When Ge substituting for Nb (GeNb) in Nb$_{2}$AlC MAX phase in #194 (1 in 16) is calculated with r²SCAN+D3(BJ)+SOC (remark: doubtful: it includes the strain energy of another functional's geometry), the ΔE$_{sub}$ is 4.4 eV.
We ran r2SCAN on Ta substituting for Nb (TaNb) in TiNbCN in #109 (1 in 8) and found that its ΔE$_{sub}$ is -0.1 eV.
We ran PET-OMat-S (machine-learned potential) on Ti substituting for Nb (TiNb) in Nb$_{2}$Cr$_{3}$Fe in #166 (1 in 8) and found that its ΔE$_{sub}$ is -0.4 eV.
When Ga substituting for Al (4-fold site) in ScNiAl4 in P21/m (1 in 16) is calculated with SG4, the ΔE$_{sub}$ is 0.0 eV.
When Na substituting for Li (NaLi) in LiInW$_{2}$O$_{8}$ in #15 (1 in 4) is calculated with PBEsol, the ΔE$_{sub}$ is 0.4 eV.
We ran SG4 on Se substituting for Te (SeTe) in Sc$_{7}$Te in #63 (1 in 4) (remark: doubtful: it includes the strain energy of another functional's geometry) and found that its ΔE$_{sub}$ is -0.6 eV.
When Mo substituting for Cr (MoCr) in scheelite-type SrCrO$_{4}$ (1 in 4) is calculated with vdW-DF2 (remark: doubtful: it includes the strain energy of another functional's geometry), the ΔE$_{sub}$ is -1.3 eV.
When Pt substituting for Cu (PtCu) in CoNiCuAl$_{2}$ in #156 (1 in 6) is calculated with PBEsol, the ΔE$_{sub}$ is -1.0 eV.
We ran PBEsol on As substituting for Te (AsTe) (site 3 of 4) in Cd$_{3}$SeTe$_{2}$ in #8 (1 in 12) and found that its ΔE$_{sub}$ is 1.4 eV.
When As substituting for Se (AsSe) (site 2 of 4) in NbMo$_{3}$Se$_{8}$ in #187 (1 in 24) is calculated with SevenNet-l3i5 (machine-learned potential) (remark: doubtful: it includes the strain energy of another functional's geometry), the ΔE$_{sub}$ is 0.8 eV.
When Cr substituting for Pd (site 2 of 2) in D022 NbPd3 in I4/mmm (1 in 27) is calculated with PET-OMat-S (machine-learned potential), the ΔE$_{sub}$ is 1.3 eV.
When Bi substituting for Ti (BiTi) in Ti$_{3}$AlC in #166 (1 in 21) is calculated with LDA (remark: doubtful: it includes the strain energy of another functional's geometry), the ΔE$_{sub}$ is 5.3 eV.
When Mg substituting for Nb (MgNb) in 2H-NbSe$_{2}$ (1 in 8) is calculated with r2SCAN (remark: doubtful: it includes the strain energy of another functional's geometry), the ΔE$_{sub}$ is 1.7 eV.
We ran LDA on Pb substituting for Ag (PbAg) (site 2 of 2) in MgAg$_{2}$SnSe$_{4}$ in #82 (1 in 8) (remark: doubtful: it includes the strain energy of another functional's geometry) and found that its ΔE$_{sub}$ is 0.5 eV.
When Te substituting for Se (TeSe) in TaMoS$_{3}$Se in #160 (1 in 4) is calculated with r²SCAN+D3(BJ), the ΔE$_{sub}$ is 0.7 eV.
We ran AM05 on O substituting for N (ON) (site 4 of 4) in YSc$_{4}$GaN$_{6}$ in #10 (1 in 12) (remark: doubtful: it includes the strain energy of another functional's geometry) and found that its ΔE$_{sub}$ is -2.6 eV.
When In substituting for Rh (InRh) in WRh$_{3}$ in #194 (1 in 18) is calculated with r²SCAN+SOC (remark: doubtful: it includes the strain energy of another functional's geometry), the ΔE$_{sub}$ is 1.1 eV.
When Ga substituting for Si (GaSi) in Cu$_{2}$HgSiS$_{3}$Te in #8 (1 in 4) is calculated with HSE06 (remark: doubtful: a missing or small moment may come from starting with too little spin, or none), the ΔE$_{sub}$ is 0.4 eV.
When substitutional bismuth on the aluminum site in B2 ruthenium aluminide (1 in 16) is calculated with r2SCAN, the ΔE$_{sub}$ is 3.0 eV.
When Cl substituting for S (ClS) (site 2 of 2) in SeS in #19 (1 in 16) is calculated with rVV10, the ΔE$_{sub}$ is 0.3 eV.
We ran r²SCAN+rVV10 on Bi substituting for Te (site 1 of 6) in TiMo3S2Te6 in P3m1 (1 in 24) and found that its ΔE$_{sub}$ is 1.0 eV.
We ran rVV10 on Al substituting for Pb (AlPb) in PbSnS$_{2}$ in #14 (1 in 8) (remark: doubtful) and found that its ΔE$_{sub}$ is 0.0 eV.
We ran PET-OMat-S (machine-learned potential) on Ir substituting for Bi in Ba2BiTaO6 in R-3 (1 in 4) and found that its ΔE$_{sub}$ is 2.7 eV.
We ran PBEsol on C substituting for N (CN) (site 1 of 3) in ZrNb$_{5}$N$_{6}$ in #187 (1 in 24) and found that its ΔE$_{sub}$ is 1.7 eV.
We ran r²SCAN-L on Ir substituting for Si in Fe3Si in Fm-3m (1 in 8) (remark: doubtful: it includes the strain energy of another functional's geometry) and found that its ΔE$_{sub}$ is 1.1 eV.
When Pb substituting for Sb (PbSb) (site 1 of 3) in Au$_{5}$Sb$_{3}$ in #25 (1 in 12) is calculated with PET-MAD-S 1.6 (machine-learned potential), the ΔE$_{sub}$ is 0.0 eV.
When Ru substituting for Cu (RuCu) in orthorhombic Cu$_{2}$GeSe$_{3}$ (1 in 10) is calculated with PBEsol (remark: doubtful: it relaxed to a cell whose proportions differ from the given one's by over 8%), the ΔE$_{sub}$ is 1.6 eV.
When Sr substituting for K in KNa2CrO4 in I-42m (1 in 4) is calculated with PBEsol, the ΔE$_{sub}$ is -1.5 eV.
We ran WC on Sb substituting for P in Mg3Pb3P2TeO14 in P321 (1 in 4) (remark: doubtful: it includes the strain energy of another functional's geometry) and found that its ΔE$_{sub}$ is 5.1 eV.
When C substituting for N (CN) in Li$_{2}$CeN$_{2}$ in #164 (1 in 12) is calculated with MACE-MPA-0 (machine-learned potential), the ΔE$_{sub}$ is 3.4 eV.
We ran SOGGA on Nb substituting for Ti (NbTi) in C11b Ti$_{2}$Pd (1 in 18) (remark: doubtful: it includes the strain energy of another functional's geometry) and found that its ΔE$_{sub}$ is 0.6 eV.
We ran r2SCAN on Cs substituting for Ba (CsBa) (next to 4 Cl and 2 Si) in Ba$_{4}$SiCl$_{4}$ in #12 (1 in 12) (remark: doubtful) and found that its ΔE$_{sub}$ is 1.2 eV.